Computed values

Q: What does r2SCAN with HSE06 band edges give for the O interstitial in boron nitride (No. 216) (μ_i = μ_i(pure element) for every species) (remark: a lower state may be missing; not checked against measurements)?
A: The formation energy (E_F = E_g/2) is 6.56 eV and the most stable charge state with the Fermi level at midgap is 0.00 e.

Q: What does HSE06 ΔSCF on r2SCAN+rVV10 geometries give for an N atom (in C10H25HfN2O; bonded to 2 C and Hf; one of 2 alike) of the adsorbed product of the step O-Hf(NEtMe)3* + tBuOH → O-Hf(NEtMe)2(OtBu)* + HNEtMe (earlier: Hf(NEtMe)4 binds at O-H and loses NEtMe as HNEtMe) on α-cristobalite SiO2(101) surface with 4.9 single silanol groups per nm² (θ = 0.61 nm⁻²) (remark: not checked against measurements; the product may have lower forms)?
A: The N 1s CLS (reference: N bound to 2 C and 1 Hf in gas-phase TEMAHf) is -0.14 eV.

Task: estimate the r2SCAN+rVV10 result for a C atom (bonded to H and 2 C, and to Si of the surface) of intact adsorbed RuCp2 on bare Si(100) in the p(2×2) buckled-dimer reconstruction (θ = 0.85 nm⁻²) (remark: partly dissociated, with a bond stretched by over 18%).
Answer: interatomic distance between bonded C and H atoms 1.10 Å, d_C-C 1.53 Å, d(C–Si_surf) 1.91 Å and height h above the top non-H atom of the adsorbate-free slab 1.6 Å

Task: estimate the GGA-PBEsol result for silicon-doped wurtzite Al0.75Sc0.25N (6.25% of the cation sites) with 2.08% compensating cation vacancies ((0001) film, equibiaxial strain -3%, one SQS realization, cell contents Al32Sc12Si3N48) (remark: not checked against measurements).
Answer: open-circuit longitudinal sound velocity along the c axis 9.51 km/s

Q: What does r2SCAN+rVV10 give for Al6/Pt(111) (remark: this method missed its lab check; reactions weren't searched for, so a lower one may exist)?
A: The energy difference E(surface bonds broken) − E(lowest intact form) is -1.55 eV.

Q: What does transition-state theory on r2SCAN+rVV10 (no better than guessing on published processes) give for the initial uptake of bis(ethylbenzene)molybdenum after the inhibitor bis(dimethylamino)dimethylsilane (100 Pa; a full layer wherever it stays) on bare Mo(110) surface versus an amorphous Si3N4 surface with 4.3 NH2 per nm² and 4.3 NH per nm² (p_precursor = 10 Pa) (remark: this method missed its lab check on sticking probabilities; first steps on ideal surfaces, not a film's selectivity; one patch of a glass that a learned potential made; the slab has a lower form; this approach missed its lab check on selectivity; uptake on Mo(110) may be too high; uptake on Si3N4 is rough)?
A: The log10 of the relative uptake rate on Mo(110) versus Si3N4 at 150 °C is 8.0, the log10 of the relative uptake rate on Mo(110) versus Si3N4 at 250 °C is 6.7 and the log10 of the relative uptake rate on Mo(110) versus Si3N4 at 350 °C is 5.7.

Q: What does LAK give for a Ti vacancy in a stack of monoclinic HfO2(010) between TiN(001) electrodes with 3.7 more O per nm² (outermost electrode layer at interface 1, site coordinated by 5 N + 1 O, 9.4×10¹³ cm⁻²) (remark: one site in one model; only its sign was checked against measurements)?
A: The shift of the metal/oxide barrier for electrons (positive toward higher effective work function) is -0.03 eV.

Task: estimate the ωB97M-V//ωB97X-D3(BJ) result for the gas-phase dissociative ionization e⁻ + ScH(NHMe)2 → ScH(NHMe) + NHMe⁺ (rearranged) + 2 e⁻ (remark: not checked against measurements).
Answer: thermochemical onset at 0 K 10.01 eV

Q: What does rev-vdW-DF2 give for the reaction SiFCH3* → CH3* + SiF* on Si-terminated hexagonal MoSi2(10-11)?
A: The d_TS(C-Si), breaking bond is 2.18 Å, the imaginary frequency of the transition state (magnitude, rigid slab) is 199 cm-1, the net charge on the adsorbate at the saddle point (Bader partitioning) is -0.31 e and the ΔZPE‡ (forward) is -0.04 eV.

Q: What does HSE06 give for the Pt interstitial in rhombohedral LAO (No. 167)?
A: The nearest-neighbour Pt–O distance, charge state +2 is 1.98 Å and the nearest-neighbour Pt–O distance, charge state 0 is 1.92 Å.

Q: What does r²SCAN give for O on C's site next to O on C's site in 4H-SiC (P63mc) (4H polytype, charge 0, C1 symmetry, local vibrational mode: the 2nd highest of 2, in a phonon gap) (remark: its lab check passed, but had no case like this)?
A: The harmonic isotopic frequency shift on replacing ¹⁶O with ¹⁸O at both O sites of the defect is -11.2 cm-1.

Q: What does ωB97M-V//ωB97X-D3(BJ) give for dissociative electron capture by SiH(NH2) in the gas phase giving SiH + NH2⁻ (remark: not checked against measurements)?
A: The thermochemical onset at 0 K is 3.91 eV.

Q: What does r²SCAN give for Rh replacing Ga in wurtzite gallium(III) nitride (No. 186) (global-minimum configuration found for each charge state) (remark: not checked against measurements)?
A: The relaxation volume ΔV_rel of the 0 charge state is 4.3 Å³, the biaxial strain coefficient of the formation energy, (001) plane, tensile strain positive, charge state q = 0 is -150 meV/% and the dE_f/dε (uniaxial stress ∥ [100], tensile ε > 0, q = 0) is -51 meV/%.

Q: What does ωB97M-V//r2SCAN+rVV10 give for ZrCl4 adsorbed on bare bixbyite In2O3(111) (coverage 0.56 per nm², reacted: split into ZrCl3 (on In and O) and Cl (on In), 1 Zr-Cl bond opened) (remark: not checked against measurements; other products may be lower)?
A: The reactive adsorption energy from the gas (negative if exothermic) is -3.76 eV.

Q: What does B3LYP-D4/C-PCM give for the second transition structure in the reaction where HF cleaves the Si–N bond of Si(NHSiH3)2(OH)–NHSiH3 (a molecular model of silicon nitride) in water (3 further explicit waters, etchant at 1 mol/L, associative path; at this point: Si-N breaks)?
A: The Si–N(leaving group) distance is 2.560 Å and the absolute value of the imaginary frequency is 114 cm-1.

Task: estimate the non-spin-polarized r2SCAN+rVV10//rev-vdW-DF2 in VASP result for the reaction SiBrCH3* → SiCH3* + Br* on C54-TiSi2(111) (remark: the same calculation in rev-vdW-DF2 missed its lab check; these minima needn't be the lowest).
Answer: forward reaction barrier relative to the local minimum directly before the TS 0.416 eV and reverse activation barrier from the local minimum immediately after the transition state 0.029 eV